First-principles data

Task: estimate the r2SCAN+rVV10 result for a Si atom (in C4H12NSi; bonded to 2 H and N, and to N of the surface) of the adsorbed product of the step SiH2(NEt2)2 → SiH2(NEt2)* + NEt2* on pristine TiN(100) (adsorption density 0.86 nm⁻²) (remark: the program warned about the relaxation's electronic state; the product may have lower forms).
Answer: shortest bond length Si-H 1.49 Å, longest bond length Si-H 1.53 Å, bond length Si-N 1.75 Å, bond length Si-N (to the surface) 1.70 Å and height above the adsorbate-free surface's top heavy atom 1.8 Å